## orthorhombic ordered Ta0.5Nb0.5Pd3 (Pmm2), SL with (m, n) = (1, 1)
DFT-r2SCAN results
avg. distance from Ta to its 12 NNs: 2.784 angstrom

## monoclinic TaWRh4Ni2 (Cm), SL with (m, n) = (2, 2)
DFT-r2SCAN results
avg. distance from Ta to its 12 NNs: 2.688 angstrom
avg. distance from W to its 12 NNs: 2.669 angstrom